formula; symmetry; method; result
tetragonal CrSnF4; I41md, no. 109; r2SCAN+U shifted to the HSE06 gap; "refractive index at long wavelengths 1.73; electronic permittivity 3.00; refractive index at 589 nm 1.78; birefringence at long wavelengths 0.042; birefringence at 589 nm 0.048; Abbe number 20"
WNi4Cu; C2/m; DFT (r2SCAN); states at the Fermi level 0.84 per eV per atom
LiYCu2As2; P-3m1; DFT (r2SCAN); "interband ε2 (3 eV) 14; interband ε2 (5 eV) 9.7"
orthorhombic Sc5Pt6In; Immm, no. 71; DFT (r2SCAN); "wavelength (dip in reflectance) 420 nm; reflectance (dip in reflectance) 25 %"